Computed values

We ran r²SCAN on Pd substituting for Ru in amorphous Ru$_{72}$B$_{28}$ (averaged over sites) (remark: not checked against measurements; a learned potential made the glass) and found that its E$_{sub}$ with μ_Pd and μ_Ru set to the bulk elements is 0.37 eV.
We ran RPBE on rescaled rev-vdW-DF2 geometries on Zr in place of one Si atom 2.5 Å below the Si-terminated tetragonal WSi2(112) surface (remark: the same calculation in rev-vdW-DF2 missed its lab check on pure metals; metastable, as a structure with a displaced host atom lies lower) and found that its substitution energy of Zr for Si relative to bulk Zr and bulk Si is 1.24 eV and its segregation energy E$_{seg}$ with respect to the same type of site at a depth of 4.4 Å (negative if this site is favoured) is -0.17 eV.
When Nb-substituted Ti(0001) (one host atom replaced in the top layer) is calculated with RPBE on rescaled rev-vdW-DF2 geometries (remark: the same calculation in rev-vdW-DF2 missed its lab check on pure metals; magnetic, but relaxed without spin), the substitution energy of Nb for Ti relative to bulk Nb and bulk Ti is 0.32 eV.
We ran RPBE on rescaled rev-vdW-DF2 geometries on Zr in place of one Ti atom 4.0 Å below the Al-terminated Al3Ti(110) surface (remark: the same calculation in rev-vdW-DF2 missed its lab check on pure metals) and found that its substitution energy of Zr for Ti relative to bulk Zr and bulk Ti is -0.12 eV.
When Nb-substituted W(100) (one host atom replaced in the top layer) is calculated with r2SCAN+rVV10 on rescaled rev-vdW-DF2 geometries (remark: the same calculation in rev-vdW-DF2 missed its lab check on pure metals), the substitution energy of Nb for W relative to bulk Nb and bulk W is -1.00 eV and the segregation energy E$_{seg}$ with respect to the same type of site at a depth of 4.6 Å (negative if this site is favoured) is -0.81 eV.
We ran RPBE on r2SCAN geometries on Ta on Ni's site in amorphous Ni50Ta50 (mean over sites) (remark: not checked against measurements; a learned potential made the glass; only 2 sites gave a value) and found that its E$_{sub}$ with μ_Ta and μ_Ni set to the bulk elements is 0.98 eV.
When Ni substituting for one N atom in the outermost layer of the TiN(100) surface (Ni displaced from the lattice site after relaxation) is calculated with r2SCAN+rVV10 on rescaled rev-vdW-DF2 geometries (remark: the same calculation in rev-vdW-DF2 missed its lab check on pure metals), the substitution energy (Ni taken from ferromagnetic solid Ni, N returned to gaseous NH3 minus 3/2 H2) is 3.06 eV and the segregation energy E$_{seg}$ with respect to the same type of site at a depth of 4.3 Å (negative if this site is favoured) is -1.74 eV.
When substitutional H at a top-layer Al site of the Al/Ru-terminated RuAl(110) surface (H displaced to one side of the vacant site, energy includes forming the vacancy) is calculated with RPBE on rescaled rev-vdW-DF2 geometries (remark: the same calculation in rev-vdW-DF2 missed its lab check on pure metals), the substitutional formation energy of H on the Al site relative to ½ H$_{2}$(g) and bulk Al is 2.55 eV and the segregation energy E$_{seg}$ with respect to the same type of site at a depth of 4.2 Å (negative if this site is favoured) is -1.35 eV.
We ran RPBE on rescaled rev-vdW-DF2 geometries on substitutional Hf at a lattice site 2.0 Å below the ferromagnetic Ni(111) surface (remark: the same calculation in rev-vdW-DF2 missed its lab check on pure metals) and found that its E$_{sub}$ (Hf from Hf(s), Ni to FM Ni(s)) is -1.39 eV and its segregation energy E$_{seg}$ with respect to the same type of site at a depth of 4.0 Å (negative if this site is favoured) is -0.30 eV.
We ran r²SCAN on Bi substituting for Ta in amorphous Ta$_{4}$N (averaged over sites) (remark: not checked against measurements; a learned potential made the glass) and found that its E$_{sub}$ with μ_Bi and μ_Ta set to the bulk elements is 2.10 eV.
When Mn substituting for one Ru atom at a depth of 2.3 Å in Ru(10$\bar{1}$1) is calculated with r2SCAN+rVV10 on rescaled rev-vdW-DF2 geometries (remark: the same calculation in rev-vdW-DF2 missed its lab check on pure metals), the substitutional incorporation energy of an isolated Mn atom, with the displaced Ru placed in solid Ru is -3.48 eV and the segregation energy E$_{seg}$ with respect to the same type of site at a depth of 4.4 Å (negative if this site is favoured) is -0.07 eV.
When Nb substituting for one Rh atom at a depth of 0.2 Å in Al/Rh-terminated RhAl(110) is calculated with r2SCAN+rVV10 on rescaled rev-vdW-DF2 geometries (remark: the same calculation in rev-vdW-DF2 missed its lab check on pure metals), the substitution energy of Nb for Rh relative to bulk Nb and bulk Rh is 2.50 eV and the segregation energy E$_{seg}$ with respect to the same type of site at a depth of 4.3 Å (negative if this site is favoured) is -0.98 eV.
We ran rev-vdW-DF2 on Sn substituting for one Ti atom at a depth of 5.1 Å in Si/Ti-terminated Ti$_{5}$Si$_{3}$(0001) (remark: this method missed its lab check on pure metals) and found that its substitution energy referenced to solid α-Sn and solid Ti is 2.03 eV.
When Rh substituting for one Si atom at a depth of 4.4 Å in Co/Si-terminated CoSi(100) is calculated with RPBE on rescaled rev-vdW-DF2 geometries (remark: the same calculation in rev-vdW-DF2 missed its lab check on pure metals; the clean slab may be magnetic), the substitution energy of Rh for Si relative to bulk Rh and bulk Si is 2.10 eV.
When Hf in place of one Sc atom 4.8 Å below the Sc-terminated ScSi(010) surface (axes c < a < b) is calculated with r2SCAN+rVV10 on rescaled rev-vdW-DF2 geometries (remark: the same calculation in rev-vdW-DF2 missed its lab check on pure metals; run without spin, though it may be magnetic), the substitution energy of Hf for Sc relative to bulk Hf and bulk Sc is 0.16 eV.
When Pd substituting for Zr in amorphous Zr$_{41}$Si$_{11}$N$_{48}$ (averaged over sites) is calculated with PBEsol on r2SCAN geometries (remark: not checked against measurements; a learned potential made the glass), the E$_{sub}$ with μ_Pd and μ_Zr set to the bulk elements is 3.20 eV.
We ran PBEsol on r2SCAN geometries on Pt substituting for Ni in amorphous Ni$_{50}$Ta$_{50}$ (averaged over sites) (remark: not checked against measurements; a learned potential made the glass; only 2 sites gave a value) and found that its E$_{sub}$ with μ_Pt and μ_Ni set to the bulk elements is -0.53 eV.
When Nb substituting for one Mo atom at a depth of 5.0 Å in Si-terminated tetragonal MoSi$_{2}$(112) is calculated with rev-vdW-DF2 (remark: this method missed its lab check on pure metals), the substitution energy of Nb for Mo relative to bulk Nb and bulk Mo is 0.24 eV.
We ran RPBE on rescaled rev-vdW-DF2 geometries on Zr in place of one Ta atom 1.2 Å below the Si-terminated TaSi2(10-12) surface (remark: the same calculation in rev-vdW-DF2 missed its lab check on pure metals) and found that its substitution energy of Zr for Ta relative to bulk Zr and bulk Ta is -0.54 eV and its segregation energy E$_{seg}$ with respect to the same type of site at a depth of 4.2 Å (negative if this site is favoured) is -0.50 eV.
We ran r2SCAN+rVV10 on rescaled rev-vdW-DF2 geometries on Ir substituting for one Co atom at a depth of 4.1 Å in Al/Co-terminated CoAl(110) (remark: the same calculation in rev-vdW-DF2 missed its lab check on pure metals; the slab may have a lower magnetic state) and found that its E$_{sub}$ (Ir from Ir(s), Co to FM Co(s)) is -0.87 eV.
When Zr-substituted Pd(100) (one host atom replaced in the top layer) is calculated with r2SCAN+rVV10 on rescaled rev-vdW-DF2 geometries (remark: the same calculation in rev-vdW-DF2 missed its lab check on pure metals), the substitution energy of Zr for Pd relative to bulk Zr and bulk Pd is -3.46 eV and the segregation energy E$_{seg}$ with respect to the same type of site at a depth of 3.9 Å (negative if this site is favoured) is 0.65 eV.
When Nb_Ni in NiSi(010) (Ni/Si-terminated, site depth 5.0 Å) (lattice parameters b < a < c) is calculated with r2SCAN+rVV10 on rescaled rev-vdW-DF2 geometries (remark: the same calculation in rev-vdW-DF2 missed its lab check on pure metals), the E$_{sub}$ (Nb from Nb(s), Ni to FM Ni(s)) is 2.13 eV.
We ran RPBE on rescaled rev-vdW-DF2 geometries on Pd substituting for one Rh atom 0.7 Å beneath the stepped Rh(211) surface (remark: the same calculation in rev-vdW-DF2 missed its lab check on pure metals) and found that its substitution energy of Pd for Rh relative to bulk Pd and bulk Rh is -0.09 eV and its segregation energy E$_{seg}$ with respect to the same type of site at a depth of 4.5 Å (negative if this site is favoured) is -0.40 eV.
When In substituting for one Ni atom at a depth of 1.4 Å in Al-terminated NiAl(100) (In displaced from the lattice site after relaxation) is calculated with BEEF-vdW on rescaled rev-vdW-DF2 geometries (remark: the same calculation in rev-vdW-DF2 missed its lab check on pure metals; the clean slab may be magnetic; metastable, as the impurity lies over 1 eV lower away from the site), the substitutional formation energy E$_{f}$ (μ_In from gaseous InH$_{3}$ minus 3/2 H$_{2}$, μ_Ni from ferromagnetic solid Ni) is 0.34 eV.
We ran r2SCAN+rVV10 on rescaled rev-vdW-DF2 geometries on Mo in place of one Si atom 5.0 Å below the Si/Ti-terminated TiSi(210) surface (axes b < c < a) (remark: the same calculation in rev-vdW-DF2 missed its lab check on pure metals) and found that its substitution energy of Mo for Si relative to bulk Mo and bulk Si is 3.00 eV.
We ran RPBE on rescaled rev-vdW-DF2 geometries on Ir substituting for one Mo atom at a depth of 1.5 Å in Si-terminated Mo$_{3}$Si(110) (remark: the same calculation in rev-vdW-DF2 missed its lab check on pure metals) and found that its substitution energy of Ir for Mo relative to bulk Ir and bulk Mo is 0.37 eV and its segregation energy E$_{seg}$ with respect to the same type of site at a depth of 4.1 Å (negative if this site is favoured) is -0.31 eV.
When substitutional S on the Ti site 1.3 Å below the Si-terminated C49-TiSi$_{2}$(021) surface (axes a < c < b, S relaxes off the site) is calculated with r2SCAN+rVV10 on rescaled rev-vdW-DF2 geometries (remark: the same calculation in rev-vdW-DF2 missed its lab check on pure metals; the real surface would probably be partly covered by its own adatoms; metastable, as the impurity lies lower away from the site), the energy to replace one titanium atom with sulfur, using gaseous H$_{2}$S minus H$_{2}$ as the source and solid titanium as the sink is 2.28 eV.
We ran r²SCAN on Re substituting for Ti in amorphous TiB$_{2}$ (averaged over sites) (remark: not checked against measurements; a learned potential made the glass) and found that its E$_{sub}$ with μ_Re and μ_Ti set to the bulk elements is 1.33 eV.
We ran r2SCAN+rVV10 on rescaled rev-vdW-DF2 geometries on Rh substituting for one Pt atom at a depth of 1.0 Å in Si-terminated PtSi(011) (lattice parameters b < a < c) (remark: the same calculation in rev-vdW-DF2 missed its lab check on pure metals) and found that its substitution energy of Rh for Pt relative to bulk Rh and bulk Pt is -0.28 eV and its segregation energy E$_{seg}$ with respect to the same type of site at a depth of 4.0 Å (negative if this site is favoured) is 0.28 eV.
We ran r2SCAN+rVV10 on rescaled rev-vdW-DF2 geometries on Sc substituting for one Ir atom at a depth of 0.3 Å in Al/Ir-terminated IrAl(110) (remark: the same calculation in rev-vdW-DF2 missed its lab check on pure metals) and found that its substitution energy of Sc for Ir relative to bulk Sc and bulk Ir is -0.36 eV and its segregation energy E$_{seg}$ with respect to the same type of site at a depth of 4.4 Å (negative if this site is favoured) is -1.91 eV.
We ran r2SCAN+rVV10 on rescaled rev-vdW-DF2 geometries on Sc in place of one Mo atom 0.7 Å below the stepped Mo(321) surface (remark: the same calculation in rev-vdW-DF2 missed its lab check on pure metals) and found that its substitution energy of Sc for Mo relative to bulk Sc and bulk Mo is -1.13 eV and its segregation energy E$_{seg}$ with respect to the same type of site at a depth of 4.0 Å (negative if this site is favoured) is -1.06 eV.
When substitutional Sc at a top-layer Si site of the Si-terminated ZrSi$_{2}$(021) surface (lattice constants c < a < b) is calculated with r2SCAN+rVV10 on rescaled rev-vdW-DF2 geometries (remark: the same calculation in rev-vdW-DF2 missed its lab check on pure metals), the substitution energy of Sc for Si relative to bulk Sc and bulk Si is 0.66 eV and the segregation energy E$_{seg}$ with respect to the same type of site at a depth of 5.6 Å (negative if this site is favoured) is -0.56 eV.